DFT results

At the HSE06+D3(BJ) level, a V_O–N pair near the amorphous HfO2/1L WS2 heterointerface (1.1 Å from interface 1 on the amorphous HfO2 side) (remark: one site in one model; a metastable level; the defect moves or rebonds away from this site; this method missed its lab check) shows a trap level Et(+3/+2) measured from EV of the WS2 monolayer of 0.44 eV and a trap level Et(+2/+1) measured from EV of the WS2 monolayer of 0.15 eV.